Calculated properties

Task: estimate the r2SCAN+rVV10 result for a (100)-oriented AlCu2Ag surface (Pmmn) (4.3-Å-thick slab).
Answer: density of states N(E) averaged over approximately E_F ± 0.2 eV 0.451 states/eV per atom

Task: estimate the DFT-PBEsol result for Pb substituting for Bi in Bi2Se3O10 (C2/c) (1 in 4).
Answer: total spin magnetic moment of the cell 1 μ_B and largest single-site spin moment (m_max) 0.200 μ_B

Task: estimate the revM06 result for a neutral Al vacancy (VAl) in Al2SrTe4 (Cccm) (28 atoms per supercell) (remark: doubtful).
Answer: calculated largest E_g near the Fermi energy 0.480 eV, total spin magnetic moment of the cell 0.000 μ_B and largest single-site spin moment (m_max) 0.000 μ_B

Task: estimate the MS0 result for N substituting for O (site 3 of 5) in MgCrO4 (C2/m) (1 in 32).
Answer: total spin magnetic moment of the cell 1 μ_B and largest single-site spin moment (m_max) 0.527 μ_B

Q: What does MS-PBEl give for a (001)-oriented MoW4Ta surface (P21/m) (15.5-Å-thick slab)?
A: The work function Φ is 3.77 eV.

Q: What does SOGGA give for TaNiO4 (I41md)?
A: The largest single-site spin moment (m_max) is 0.782 μ_B.

Task: estimate the mBJ result for NbTaSc2O8 (P2).
Answer: strong-absorption onset (α = 10 μm⁻¹) 4.568 eV, reflectance R at λ = 589 nm 13.57 %, index of refraction at 589 nm 2.166, optical constant k at λ = 589 nm 0.000, index of refraction at 193 nm 2.580 and optical constant k at λ = 193 nm 1.114

Task: estimate the DFT-r2SCAN result for Rb substituting for Cs in Cs2PdI2Cl4 (I4/mmm) (1 in 8).
Answer: substitution energy E_sub 0.25 eV